BeBr2 (Ibam), neutral Be interstitial, 30-atom cell, Be-rich | r²SCAN+D3(BJ) | formation energy 2.6 eV
ilmenite-type ZnGeO3, Zn_Ge^× center, 40-atom supercell, elemental reference states | MACE-MPA-0 (machine-learned potential) | formation energy 3.5 eV
hexagonal MoTaS2Se2 (P-6m2), Se_S^× center, 24-atom supercell, elemental reference states | PET-OMat-S (machine-learned potential) (remark: doubtful: it includes the strain energy of another functional's geometry) | formation energy 0.5 eV
hexagonal ordered W0.75Mo0.25S2 (P-6m2), V_S^× center (site 2 of 4), 48-atom supercell, elemental reference states | r²SCAN+D3(BJ) | formation energy 3.6 eV